When the ligand transfer O* + SOF2 → O-SOF* + F*, which hands F to a top Si atom (originally bonded to 4 O) on a-SiO2 with 1.4 free OH/nm² (1.45 nm^2 surface supercell) is calculated with transition-state theory on HSE06-D3(BJ)//r2SCAN+rVV10 (remark: not checked against measurements; one patch of a glass that a learned potential made; the site is in a strained three-membered ring; the surface is metastable, as it has a lower form), the log10 r (r in s⁻¹ per free site) from the gas phase at 1 Torr, 150 °C is -12.3, the log10 r (r in s⁻¹ per free site) from the gas phase at 1 Torr, 250 °C is -9.9, the log10 r (r in s⁻¹ per free site) from the gas phase at 1 Torr, 350 °C is -8.2, the log10(k/s⁻¹) from the adsorbed state at 150 °C is -5.9, the log10(k/s⁻¹) from the adsorbed state at 250 °C is -2.6 and the log10(k/s⁻¹) from the adsorbed state at 350 °C is -0.3.